Computed values

Q: What does r²SCAN+rVV10 give for monoclinic Rb₂Tl₂CdBr₆ [C2/m]?
A: The average QTAIM atomic volume of Rb is 28.6 Å³, the average QTAIM atomic volume of Tl is 33.8 Å³, the average QTAIM atomic volume of Cd is 17.4 Å³ and the average QTAIM atomic volume of Br is 40.0 Å³.

Task: estimate the r2SCAN meta-GGA result for NaYTe4O10 [P42/nbc].
Answer: average QTAIM atomic volume of Na 7.8 Å³, average QTAIM atomic volume of Y 11.8 Å³, average QTAIM atomic volume of Te 21.0 Å³ and average QTAIM atomic volume of O 15.5 Å³

Task: estimate the r²SCAN+rVV10 result for triclinic HgAl₂Te₃S [P1].
Answer: average QTAIM atomic volume of Hg 27.9 Å³, average QTAIM atomic volume of Al 7.6 Å³, average QTAIM atomic volume of Te 43.7 Å³ and average QTAIM atomic volume of S 34.5 Å³

Task: estimate the r2SCAN meta-GGA result for trigonal SrPtPuO₆ [P3̄1c].
Answer: average QTAIM atomic volume of Sr 17.8 Å³, average QTAIM atomic volume of Pt 12.5 Å³, average QTAIM atomic volume of Pu 14.1 Å³ and average QTAIM atomic volume of O 15.1 Å³

Q: What does r2SCAN meta-GGA give for La3AuO6 [P2/m]?
A: The average QTAIM atomic volume of La is 18.3 Å³, the average QTAIM atomic volume of Au is 18.8 Å³ and the average QTAIM atomic volume of O is 13.6 Å³.

Task: estimate the r2SCAN meta-GGA result for Ni2PtCu2Ga2 [C2/m].
Answer: average QTAIM atomic volume of Ni 11.3 Å³, average QTAIM atomic volume of Pt 19.4 Å³, average QTAIM atomic volume of Cu 11.1 Å³ and average QTAIM atomic volume of Ga 11.7 Å³

Q: What does r²SCAN+rVV10 give for Sn3AsSe2 [C2/c]?
A: The average QTAIM atomic volume of Sn is 22.8 Å³, the average QTAIM atomic volume of As is 27.0 Å³ and the average QTAIM atomic volume of Se is 28.9 Å³.

Task: estimate the r2SCAN meta-GGA result for tetragonal La₂MgRh₄Ga₃ [P4̄m2].
Answer: average QTAIM atomic volume of La 21.6 Å³, average QTAIM atomic volume of Mg 6.3 Å³, average QTAIM atomic volume of Rh 23.6 Å³ and average QTAIM atomic volume of Ga 15.8 Å³

Task: estimate the r2SCAN meta-GGA result for orthorhombic CoPt₄Cu₂ [Cmmm].
Answer: average QTAIM atomic volume of Co 10.3 Å³, average QTAIM atomic volume of Pt 16.5 Å³ and average QTAIM atomic volume of Cu 10.2 Å³

Task: estimate the r2SCAN meta-GGA result for CaRhP2O7 [Imma].
Answer: average QTAIM atomic volume of Ca 12.2 Å³, average QTAIM atomic volume of Rh 14.9 Å³, average QTAIM atomic volume of P 2.8 Å³ and average QTAIM atomic volume of O 14.5 Å³

Q: What does r2SCAN meta-GGA give for Ho5Ni2Bi [I4/mcm]?
A: The average QTAIM atomic volume of Ho is 20.3 Å³, the average QTAIM atomic volume of Ni is 25.5 Å³ and the average QTAIM atomic volume of Bi is 40.7 Å³.

Q: What does r²SCAN+U give for rhombohedral NaNpI₆ [R3̄]?
A: The average QTAIM atomic volume of Na is 10.7 Å³, the average QTAIM atomic volume of Np is 21.1 Å³ and the average QTAIM atomic volume of I is 52.1 Å³.

Q: What does r2SCAN meta-GGA give for monoclinic Rb₂K₂OsO₄ [C2/m]?
A: The average QTAIM atomic volume of Rb is 26.1 Å³, the average QTAIM atomic volume of K is 20.3 Å³, the average QTAIM atomic volume of Os is 20.4 Å³ and the average QTAIM atomic volume of O is 16.9 Å³.

Q: What does r2SCAN meta-GGA give for tetragonal Na₂PbP₄O₁₂ [P4/nbm]?
A: The average QTAIM atomic volume of Na is 8.6 Å³, the average QTAIM atomic volume of Pb is 20.4 Å³, the average QTAIM atomic volume of P is 2.9 Å³ and the average QTAIM atomic volume of O is 16.1 Å³.

Task: estimate the r²SCAN+rVV10 result for CsSi3As3 [Pbam].
Answer: average QTAIM atomic volume of Cs 37.7 Å³, average QTAIM atomic volume of Si 15.7 Å³ and average QTAIM atomic volume of As 35.5 Å³

Q: What does r2SCAN meta-GGA give for Zn(NO3)2 [Pa-3]?
A: The average QTAIM atomic volume of Zn is 9.4 Å³, the average QTAIM atomic volume of N is 5.7 Å³ and the average QTAIM atomic volume of O is 13.4 Å³.

Q: What does r2SCAN meta-GGA give for A15 trimolybdenum silicide?
A: The average QTAIM atomic volume of Mo is 14.6 Å³ and the average QTAIM atomic volume of Si is 14.6 Å³.

Q: What does r2SCAN meta-GGA give for tetragonal CeFeGe₃ [I4mm]?
A: The average QTAIM atomic volume of Ce is 20.5 Å³, the average QTAIM atomic volume of Fe is 13.8 Å³ and the average QTAIM atomic volume of Ge is 19.5 Å³.

Q: What does r2SCAN meta-GGA give for monoclinic Ag₂PS₃ (silver hexathiohypodiphosphate) [P2₁/c]?
A: The average QTAIM atomic volume of Ag is 21.0 Å³, the average QTAIM atomic volume of P is 11.3 Å³ and the average QTAIM atomic volume of S is 25.2 Å³.

Q: What does r2SCAN meta-GGA give for epsilon-triiron carbide?
A: The average QTAIM atomic volume of Fe is 10.6 Å³ and the average QTAIM atomic volume of C is 8.9 Å³.

Task: estimate the r2SCAN meta-GGA result for Y2AsO [Pmmn].
Answer: average QTAIM atomic volume of Y 16.0 Å³, average QTAIM atomic volume of As 36.2 Å³ and average QTAIM atomic volume of O 15.7 Å³

Task: estimate the r²SCAN+rVV10 result for monoclinic C₉H₆F₃NOS [P2₁].
Answer: average QTAIM atomic volume of C 9.0 Å³, average QTAIM atomic volume of H 5.7 Å³, average QTAIM atomic volume of O 16.1 Å³, average QTAIM atomic volume of N 14.8 Å³, average QTAIM atomic volume of S 24.0 Å³ and average QTAIM atomic volume of F 15.5 Å³

Q: What does r2SCAN meta-GGA give for orthorhombic Y₃RhPt₂Zn₂In [Amm2]?
A: The average QTAIM atomic volume of Y is 15.1 Å³, the average QTAIM atomic volume of Rh is 22.8 Å³, the average QTAIM atomic volume of Pt is 28.5 Å³, the average QTAIM atomic volume of Zn is 17.0 Å³ and the average QTAIM atomic volume of In is 21.5 Å³.

Task: estimate the r2SCAN meta-GGA result for hexagonal Tl₂TiGe₃O₉ [P6₃/m].
Answer: average QTAIM atomic volume of Tl 28.2 Å³, average QTAIM atomic volume of Ti 6.8 Å³, average QTAIM atomic volume of Ge 7.7 Å³ and average QTAIM atomic volume of O 14.8 Å³

Q: What does r2SCAN meta-GGA give for orthorhombic La₃RhPd₂ [Cmmm]?
A: The average QTAIM atomic volume of La is 21.8 Å³, the average QTAIM atomic volume of Rh is 26.1 Å³ and the average QTAIM atomic volume of Pd is 26.5 Å³.

Q: What does r²SCAN+U give for monoclinic CaMnF₅ [C2/c]?
A: The average QTAIM atomic volume of Ca is 11.8 Å³, the average QTAIM atomic volume of Mn is 7.5 Å³ and the average QTAIM atomic volume of F is 16.2 Å³.

Task: estimate the r2SCAN meta-GGA result for orthorhombic Ti₄Mn₃Ru [Pmmm].
Answer: average QTAIM atomic volume of Ti 10.2 Å³, average QTAIM atomic volume of Mn 16.8 Å³ and average QTAIM atomic volume of Ru 20.9 Å³

Q: What does r2SCAN meta-GGA give for tetragonal Nb₂Co₂Al [P4/mbm]?
A: The average QTAIM atomic volume of Nb is 14.2 Å³, the average QTAIM atomic volume of Co is 15.8 Å³ and the average QTAIM atomic volume of Al is 12.5 Å³.

Q: What does r2SCAN meta-GGA give for monoclinic MgCu₂Au₈ [C2/m]?
A: The average QTAIM atomic volume of Mg is 5.5 Å³, the average QTAIM atomic volume of Cu is 11.3 Å³ and the average QTAIM atomic volume of Au is 19.1 Å³.

Task: estimate the r2SCAN meta-GGA result for orthorhombic Ba₃SrIn₂ [Pmc2₁].
Answer: average QTAIM atomic volume of Ba 35.6 Å³, average QTAIM atomic volume of Sr 27.5 Å³ and average QTAIM atomic volume of In 62.7 Å³

Task: estimate the r2SCAN meta-GGA result for Ca2PdSi [P21/m].
Answer: average QTAIM atomic volume of Ca 15.7 Å³, average QTAIM atomic volume of Pd 33.6 Å³ and average QTAIM atomic volume of Si 33.8 Å³

Task: estimate the r²SCAN+rVV10 result for C12H12F6N2O4Si [P21/c].
Answer: average QTAIM atomic volume of N 13.0 Å³, average QTAIM atomic volume of H 4.1 Å³, average QTAIM atomic volume of Si 2.3 Å³, average QTAIM atomic volume of C 9.1 Å³, average QTAIM atomic volume of O 16.7 Å³ and average QTAIM atomic volume of F 14.6 Å³